Simulation summary

| formula | space group | system | theory | remark | result |
|---|---|---|---|---|---|
| Mn2IrAl | F-43m | (110) surface, t_film = 4.1 Å | r²SCAN | - | average DOS within approximately ±0.2 eV of the Fermi level 0.544 states/eV per atom; DOS spin polarization near EF -10.25 %; largest local spin magnetic moment μ_spin 4.204 μ_B |
| MgLa3Pt2AuIn2 | Amm2 | - | HSE06 | - | average DOS within approximately ±0.2 eV of the Fermi level 0.580 states/eV per atom |
| FeSi2 | - | (110) film, about 8 Å thick | WC | - | average DOS within approximately ±0.2 eV of the Fermi level 0.706 states/eV per atom |
| AsTe2 | P-3m1 | (0001) surface, 10.9 Å film | PBEsol | - | average DOS within approximately ±0.2 eV of the Fermi level 1.128 states/eV per atom |
| Mo2CoB2 | Immm | (100) surface, t_film = 11.0 Å | MS-PBEl | - | average DOS within approximately ±0.2 eV of the Fermi level 0.671 states/eV per atom |
| delta-TiH2 | Fm-3m | - | PBEsol | doubtful: the average over energy may be far from the value at the Fermi level itself, and can even change the other way | average DOS within approximately ±0.2 eV of the Fermi level 0.564 states/eV per atom |
| MgRhCuSn | F-43m | (110) surface, t_film = 11.1 Å | r²SCAN | - | average DOS within approximately ±0.2 eV of the Fermi level 0.402 states/eV per atom |
| TiMnFePt | F-43m | (110) surface, t_film = 4.2 Å | PBEsol | doubtful | average DOS within approximately ±0.2 eV of the Fermi level 1.099 states/eV per atom; DOS spin polarization near EF 19.94 %; largest local spin magnetic moment μ_spin 3.300 μ_B |
| Fe4Co4PtNi | Amm2 | - | PBEsol | - | average DOS within approximately ±0.2 eV of the Fermi level 1.067 states/eV per atom; DOS spin polarization near EF -41.92 %; Voigt–Reuss–Hill shear modulus 87.62 GPa; Hill-averaged Young's modulus 230.0 GPa; largest local spin magnetic moment μ_spin 2.686 μ_B; isotropic Poisson ratio (VRH) 0.312 |
| Rb2NaHgF6 | I4/m | (100) surface, 9.2 Å film | HSE06 | - | average DOS within approximately ±0.2 eV of the Fermi level 0.588 states/eV per atom |
| MoNi2 | - | (001) film, about 8 Å thick ({0001} on the underlying hexagonal axes), with Cu for the outermost Ni | LDA | - | average DOS within approximately ±0.2 eV of the Fermi level 0.565 states/eV per atom |
| PtPd4Cu4 | I4/mmm | - | optPBE-vdW | - | average DOS within approximately ±0.2 eV of the Fermi level 0.763 states/eV per atom |